Calculated properties

## monoclinic HfN₆Zr₅ in #12
r2SCAN meta-GGA results
real part of the dielectric function at 633 nm: -15
imaginary part of the dielectric function at 633 nm: 1.5

## Y5TaRu6 in Immm
r2SCAN meta-GGA results
real part of the dielectric function at 633 nm: 1.8
imaginary part of the dielectric function at 633 nm: 16

## monoclinic Al₄Ga₂Zn in #11
r2SCAN meta-GGA results
real part of the dielectric function at 633 nm: -52
imaginary part of the dielectric function at 633 nm: 19

## tetragonal AlGaLaPt₂ in #119
r2SCAN meta-GGA results
real part of the dielectric function at 633 nm: -9.5
imaginary part of the dielectric function at 633 nm: 10

## orthorhombic Cr₂FeMn in #47
r2SCAN meta-GGA results
real part of the dielectric function at 633 nm: 17
imaginary part of the dielectric function at 633 nm: 24

## rhombohedral AuMg₄Sn in #166
r2SCAN meta-GGA results
real part of the dielectric function at 633 nm: -3.6
imaginary part of the dielectric function at 633 nm: 6.9

## orthorhombic OSc in #59
r2SCAN meta-GGA results
real part of the dielectric function at 633 nm: -0.42
imaginary part of the dielectric function at 633 nm: 5.2

## orthorhombic CoMoTa in #46
r2SCAN meta-GGA results
real part of the dielectric function at 633 nm: 0.10
imaginary part of the dielectric function at 633 nm: 38